Simulation summary

r2SCAN+rVV10 run on I6Mo (space group R-3, no. 148), at p = 8 GPa finished: N(E) within ~0.2 eV of EF = 0.511 states/eV per atom
r²SCAN run on NiAs-type scandium monotelluride (space group P6_3/mmc, no. 194) finished: N(E) within ~0.2 eV of EF = 0.773 states/eV per atom
r²SCAN run on C5Nb2VW2 (space group P3m1, no. 156) finished: N(E) within ~0.2 eV of EF = 0.569 states/eV per atom
r²SCAN run on WZnAl2 (space group I-4m2), -2% biaxial strain in the (001) plane finished: N(E) within ~0.2 eV of EF = 0.123 states/eV per atom, strain-induced change in total energy = 14.55 meV/atom, average of the two in-plane principal stresses (tension taken as positive) = -8.404 GPa
HSEsol run on ZrTiTe4 (space group P2/m), +1.8% shear strain between [010] and [100] (remark: doubtful) finished: N(E) within ~0.2 eV of EF = 0.232 states/eV per atom
PBEsol run on CrMo3Ru2 (space group R-3m, no. 166), (11-20) biaxial strain, ε = +1.2% finished: N(E) within ~0.2 eV of EF = 0.719 states/eV per atom, strain-induced change in total energy = 5.854 meV/atom, average of the two in-plane principal stresses (tension taken as positive) = 5.394 GPa
OFR2 run on vanadium metal (space group Fd-3m, no. 227) finished: N(E) within ~0.2 eV of EF = 1.476 states/eV per atom
PBEsol run on HfTa3P4 (space group Pm-3m) (remark: doubtful) finished: N(E) within ~0.2 eV of EF = 0.690 states/eV per atom
MS1 run on Se6Si2Ti (space group P-31m, no. 162) finished: N(E) within ~0.2 eV of EF = 0.195 states/eV per atom
r²SCAN run on Ag5Pt (space group P4/mmm, no. 123) finished: N(E) within ~0.2 eV of EF = 0.310 states/eV per atom, unscreened plasma energy averaged over polarisation directions = 7.446 eV, Drude plasma frequency for light polarized in the basal plane = 7.746 eV, unscreened plasma frequency along c = 6.806 eV, product of resistivity and electron mean free path, averaged over directions = 9.976 10⁻¹⁶ Ω m², bulk resistivity × MFP, basal plane = 8.928 10⁻¹⁶ Ω m²
PBEsol run on PdGa5 (space group P-62m) (remark: doubtful) finished: N(E) within ~0.2 eV of EF = 0.344 states/eV per atom
HSE06 run on MoPtTi2 (space group Fm-3m, no. 225) finished: N(E) within ~0.2 eV of EF = 0.198 states/eV per atom, mean carrier speed at the Fermi energy = 4.167 10⁵ m/s
HSE12s run on yttrium hypocarbide electride, (0001) biaxial strain, ε = -1.6% finished: N(E) within ~0.2 eV of EF = 0.638 states/eV per atom, mean carrier speed at the Fermi energy = 2.516 10⁵ m/s, strain-induced change in total energy = 7.701 meV/atom, average of the two in-plane principal stresses (tension taken as positive) = -3.396 GPa
HISS run on AlCd4InSi2Sr2 (space group C2, no. 5) finished: N(E) within ~0.2 eV of EF = 0.184 states/eV per atom
HSE06 run on HfCuAg (space group I4mm), on the lattice of HfAuAg finished: N(E) within ~0.2 eV of EF = 0.321 states/eV per atom, mean carrier speed at the Fermi energy = 2.068 10⁵ m/s
rSCAN run on D03 AlCu3 finished: N(E) within ~0.2 eV of EF = 0.257 states/eV per atom, mean carrier speed at the Fermi energy = 12.22 10⁵ m/s